4H-SiC, Te(C) center, 4H polytype, quasicubic carbon site, +2 charge state, without phonon-electron scattering, orientational average by r2SCAN + T-matrix and Boltzmann transport (remark: this method missed its lab check on dopants that give free carriers; the defect's scattering is probably a little low) -> threshold defect concentration (lowering the lattice thermal conductivity at 300 K by 10%) 1.1e+18 cm⁻³, threshold defect concentration (lowering the lattice thermal conductivity at 300 K by 50%) 3.4e+19 cm⁻³